a-GaZnO (Ga:Zn = 2:1), Ga atom (neighbours O at 1.81, 1.82, 1.84 and 1.86 Å; nearest metal Ga at 3.12 Å), pristine structure from quench run 8 by r2SCAN ΔSCF (remark: not checked against measurements; a learned potential made the glass) → Ga 2p core-level shift (CLS) from the mean Ga binding energy in the pristine film 0.00 eV